Computed values

SiH2(NHtBu)2 adsorbed on bare Co(0001), coverage 0.68 per nm², intact by r2SCAN+rVV10 (remark: at best metastable, as a reacted form is lower in r2SCAN+rVV10) → shortest bond from adsorbate Si to surface Co 2.25 Å, shortest bond from adsorbate N to surface Co 2.21 Å, shortest bond from adsorbate H to surface Co 1.57 Å, largest change in Si-H bond length on adsorption 0.259 Å, largest change in Si-N bond length on adsorption 0.082 Å, largest change in C-N bond length on adsorption 0.031 Å
clean Ru(0001) surface, surface Ru atom (bonded to 9 Ru, and to S of the adsorbate; level with the adsorbate-free surface's top heavy atom) beside reacted thiophene (rearranged), coverage 0.99 × 10¹⁴ cm⁻² by r2SCAN ΔSCF on r2SCAN+rVV10 geometries (remark: its lab check passed, but had no case like this; other products may be lower) → core-level Ru 3d5/2 binding energy (from the Fermi level, calibrated to one measured line) 279.76 eV, core-level Ru 3d5/2 binding-energy shift (relative to the substrate's own line) -0.23 eV, initial-state part of the Ru 3d5/2 shift (relative to the substrate's own line) -0.23 eV, final-state (screening) part of the Ru 3d5/2 shift (relative to the substrate's own line) 0.00 eV